First-principles data

Formula  Space group  System  Theory  Remark  Result  observed
Mn2RhCoGe2  P-6m2  -  DFT (LDA)  -  density of states within about 0.2 eV of the Fermi level 0.752 states/eV per atom; spin polarisation near the Fermi level -7.66 %; largest spin moment on one atom 2.472 μB  -
D022 VPd3  I4/mmm  ε_biax = -2.4% in the (001) plane  DFT-PBE  -  density of states within about 0.2 eV of the Fermi level 0.790 states/eV per atom; mean Fermi velocity 3.265 10⁵ m/s; spin polarisation near the Fermi level 22.89 %; largest spin moment on one atom 0.428 μB  -
Pt2SnTe6  P-3m1  under uniaxial strain of -1% in the [1-100] direction  PBE+D3(BJ)  -  density of states within about 0.2 eV of the Fermi level 0.478 states/eV per atom; energy relative to the unstrained cell 0.617 meV/atom; uniaxial stress, positive in tension -0.743 GPa  -
HfZrCN  R3m  -2% biaxial strain in the (0001) plane  DFT-PBE  doubtful: the k-mesh, or the interpolation on it, may be too coarse  density of states within about 0.2 eV of the Fermi level 0.246 states/eV per atom; mean Fermi velocity 8.300 10⁵ m/s  -
Ti2AgCu  P4mm  under +1.12% shear between [001] and [100]  DFT (LDA)  -  density of states within about 0.2 eV of the Fermi level 0.561 states/eV per atom; mean Fermi velocity 3.879 10⁵ m/s; energy relative to the unstrained cell 0.570 meV/atom; shear stress 1.092 GPa  -
MgTl2C2  P-3m1  -  DFT-PBE  -  density of states within about 0.2 eV of the Fermi level 0.364 states/eV per atom  -
Ge2SbGaTe5  P3m1  ε_biax = -1.5% in the (0001) plane  rev-vdW-DF2  -  density of states within about 0.2 eV of the Fermi level 0.333 states/eV per atom; energy relative to the unstrained cell 2.919 meV/atom; mean in-plane stress, positive in tension -1.092 GPa  -
ZrTiN2  P-6m2  -1.5% biaxial strain in the (0001) plane  SCAN  -  density of states within about 0.2 eV of the Fermi level 0.294 states/eV per atom; energy relative to the unstrained cell 8.148 meV/atom; mean in-plane stress, positive in tension -9.555 GPa  -
PtGa  P213  -  DFT-r2SCAN  -  density of states within about 0.2 eV of the Fermi level 0.213 states/eV per atom; melting point 1077 K  melting point = 1104 °C
TaVCo6  P-6m2  -  WC  -  density of states within about 0.2 eV of the Fermi level 0.940 states/eV per atom  -
LaNbS4  Cm  pressure: 2 GPa  DFT (LDA)  -  density of states within about 0.2 eV of the Fermi level 0.554 states/eV per atom  -
KScNb2O6  I-42m  -  rSCAN  -  density of states within about 0.2 eV of the Fermi level 0.585 states/eV per atom  -